Compound & Space group & System & Method & Remark & E_form [eV] \\
\hline
SrHfNi2Sb2 & R3m & neutral Sb-on-Hf antisite defect, 24-atom cell, from the pure elements & PET-OMat-S (machine-learned potential) & - & 2.35 \\
MoVS4 & P-3m1 & neutral missing S atom (site 4 of 4), 48-atom cell, from the pure elements & MACE-MPA-0 (machine-learned potential) & doubtful: it includes the strain energy of another functional's geometry & 2.17 \\